Simulation summary

Task: estimate the r2SCAN result for Ni3Cu [I4/mmm].
Answer: d ln μ/d ln V of the magnetic moment μ 0.94 and incompressibility K 205 GPa

Q: What does r2SCAN give for orthorhombic Sn2Mg6Ge [Immm]?
A: The mh* (∥ a) is 0.16 m0, the effective mass of holes in the b direction is 0.34 m0 and the c-axis hole effective mass is 0.83 m0.

Task: estimate the r2SCAN result for orthorhombic ZnRb2Ge [Cmcm].
Answer: splitting of the top two valence bands 0.67 eV

Task: estimate the r2SCAN result for monoclinic CdAc2K3O6 [C2/m].
Answer: volume magnetization μ0M 0.053 T and spin polarization at EF -100 %

Task: estimate the r2SCAN result for tetragonal Pd2Mg2La [I4/mmm].
Answer: CIELAB lightness L* 79, CIE a* 10, b* (CIELAB color) 9 and CIELAB chroma C* 14

Task: estimate the r2SCAN result for tetragonal AuPt3La2As4 [P-4m2].
Answer: 5d-projected local density of states at the Fermi level per eV per lanthanum atom 0.34, 4f-projected local density of states at the Fermi level per eV per lanthanum atom 0.087, 5d-projected local density of states at the Fermi level per eV per platinum atom 0.22, 5d-projected local density of states at the Fermi level per eV per gold atom 0.099, 4s-projected local density of states at the Fermi level per eV per arsenic atom 0.033 and 4p-projected local density of states at the Fermi level per eV per arsenic atom 0.23

Q: What does r2SCAN+rVV10 give for monoclinic ScBaTe3 [C2/m]?
A: The splitting of the top two valence bands is 0.18 eV.

Q: What does r2SCAN give for hexagonal InSc4SiN2 [P-6m2]?
A: The occupation n_3d per Sc atom is 1.7, the Sc 3d-band center vs. EF (occupied states) is -2.58 eV, the occupation n_5s per In atom is 1.2, the In 5s-band center vs. EF (occupied states) is -5.26 eV, the occupation n_5p per In atom is 2.4 and the In 5p-band center vs. EF (occupied states) is -2.34 eV.

Q: What does r2SCAN give for orthorhombic GaCu3Hf2 [Fmmm]?
A: The hyperbolic window width is 0.00 eV and the mean interband ε″ (800–2500 nm) is 26.

Task: estimate the r2SCAN result for tetragonal TiZrLa [P4/nmm].
Answer: unscreened Drude ħω_p 3.55 eV, smallest principal value of unscreened ħω_p 2.94 eV, first (lowest) plasmon energy 9.65 eV, Q_LSP (−ε′/ε″) at 633 nm 0.44, opaque-surface solar absorptance α_sol 31 % and visible transmittance T_vis at a film thickness of 10 nm 18 %

Q: What does r2SCAN give for cubic CuPtRhMn [F-43m]?
A: The average volume per atom is 13.6 Å^3/atom.

Task: estimate the r2SCAN+rVV10 result for LaHP2O7·3H2O [Aea2].
Answer: mean atoms-in-molecules (AIM) charge on La 2.34 e, mean atoms-in-molecules (AIM) charge on H 0.64 e, mean atoms-in-molecules (AIM) charge on P 3.87 e and mean atoms-in-molecules (AIM) charge on O -1.45 e

Q: What does r2SCAN+rVV10 give for C12H17FN2O3 [P-1]?
A: The elastic tensor component C24 is -2.0 GPa, the elastic tensor component C25 is 4.7 GPa, the elastic tensor component C26 is -4.1 GPa, the elastic tensor component C34 is -2.4 GPa, the elastic tensor component C35 is 3.5 GPa and the elastic tensor component C36 is 0.6 GPa.

Task: estimate the r2SCAN result for orthorhombic PdY2Si [Amm2].
Answer: occupation n_4d per Y atom 1.9, Y 4d-band center vs. EF (occupied states) -2.00 eV, occupation n_4d per Pd atom 9.2, Pd 4d-band center vs. EF (occupied states) -3.46 eV, occupation n_3p per Si atom 3.2 and Si 3p-band center vs. EF (occupied states) -2.12 eV

Task: estimate the r2SCAN+U result for YMnGaO5 [Pbam].
Answer: CBM effective mass 0.74 m0

Q: What does r2SCAN give for tetragonal AlFe6Ge [P4/mmm]?
A: The ε′(633 nm) is -3.3 and the optical dielectric constant (imaginary part, 633 nm) is 19.